hybrid DFT (HSE06) gives the (100) surface of monoclinic Nb2CoSi2 (C2/m, #12) (8.4 Å slab) (remark: doubtful: it includes the strain energy of another functional's geometry) a surface energy of 2.7 J/m2. r2SCAN+D3(BJ) gives C on the B site in rhombohedral Sc3TlB (R-3m, #166) (1 out of 7) a substitution energy of -1.7 eV. DFT (PBEsol) gives tetragonal SrVCoP2 (I-4m2, #119) a formation energy of -0.9 eV/atom. hybrid DFT (HSE06) predicts that the (010) surface of monoclinic Fe2Hf3Si4 (C2/m, #12) (3.9 Å slab) has a magnetic moment of 0.5 μB/atom. DFT (PBEsol) predicts that the (10-10) surface of rhombohedral Ni3Se2 (R32, #155) (10.3 Å slab) has a surface energy of 1.0 J/m2. DFT (r2SCAN) gives the (100) surface of orthorhombic V3C (Pmmn, #59) (6.2 Å slab) a mean distance to the nearest neighbour of 1.991 Å, a distance between the film's outermost nuclei of 4.518 Å and a shortest distance between two atoms of 1.955 Å. DFT (r2SCAN) gives rhombohedral Zr2V3W (R-3m, #166) a density of states within about 0.4 eV of the Fermi level of 1.359 states/eV per atom. DFT-LDA gives MgRhCu2 (P4/mmm) a density of states within about 0.4 eV of the Fermi level of 0.519 states/eV per atom. DFT (PBEsol) gives the (0001) surface of hexagonal Sn (P63/mmc, #194) (H-capped slab of thickness 22.7 Å) a density of states within about 0.2 eV of the Fermi level of 0.026 states/eV per atom. DFT (PBEsol) gives monoclinic Ti6Si3N2 (C2/m, #12) a density of states within about 0.4 eV of the Fermi level of 0.625 states/eV per atom. DFT (r2SCAN) gives Pd on the Pt site in rhombohedral RhPt3Al4 (R3, #146) (1 out of 12) a density of states within about 0.4 eV of the Fermi level of 0.398 states/eV per atom. hybrid DFT (HSE06) predicts that tetragonal SrCaAl4Po8 (P422, #89) has a formation energy of -0.7 eV/atom.